1. tetragonal SrLa2 [I4/mmm, tetragonal], (110) slab, 7.9 Å film: HSE (remark: doubtful: it includes the strain energy of another functional's geometry) surface energy γ 0.56 J m⁻²
2. V3Co [Pm-3n], Pd substituting for Co, 1 in 8: optB88-vdW (remark: doubtful: the average over energy may be far from the value at the Fermi level itself, and can even change the other way) average DOS within approximately ±0.4 eV of the Fermi level 1.149 states/eV per atom
3. MoGaO3 [C2/c], (001) surface, 7.8 Å film: r²SCAN (remark: not the ground state; doubtful) CBM depth below vacuum 3.49 eV
4. cubic SnO2 [Fd-3m, cubic], (001) slab, 4.5 Å film: DFT-LDA IP 6.54 eV; vs lab value: SnO2 (P42/mnm): ionisation energy 8.6 eV
5. tetragonal LaPtAlSi2 [I4mm, tetragonal], neutral lanthanum vacancy (VLa), 45-atom cell, from the pure elements: SevenNet-l3i5 (machine-learned potential) energy of formation 3.89 eV
6. Na2ZnPH [P21/m]: r²SCAN+D3(BJ)-ATM (remark: doubtful) directionally averaged hole effective mass (harmonic mean) 0.463 m₀
7. IrCo5Ni4 [P3m1]: DFT-LDA (remark: doubtful: it includes the strain energy of another functional's geometry) formation energy per atom 0.07 eV atom⁻¹
8. Au3Cu [Pm-3m], Cd substituting for Cu, 1 in 8: r²SCAN+rVV10 average DOS within approximately ±0.4 eV of the Fermi level 0.286 states/eV per atom
9. tetragonal ScCr2Ga4 [I4/mmm, tetragonal]: DFT-LDA net spin moment 0.08 Bohr magnetons per atom
10. monoclinic CuHg2GaTe3S [Cm, monoclinic]: SevenNet-0 (machine-learned potential) VRH shear modulus G 10.67 GPa, Young's modulus (Voigt–Reuss–Hill average) 29.36 GPa, frequency of the highest optical mode at Γ in the computed cell 270.0 cm^-1, E_mix (ref. CuHg2GaS4 and CuHg2GaTe4, both I-42m) 16.98 meV/atom, Poisson's ratio (Hill) 0.375, isotropic aggregate VP 2.845 km s⁻¹
11. tetragonal SrTiIr [P4/nmm, tetragonal], (100) slab, 8.6 Å film: SCAN+rVV10 electron work function 3.09 eV
12. hexagonal CuGe [P63/mmc, hexagonal], (11-20) slab, 11.3 Å film: DFT-LDA average DOS within approximately ±0.2 eV of the Fermi level 0.392 states/eV per atom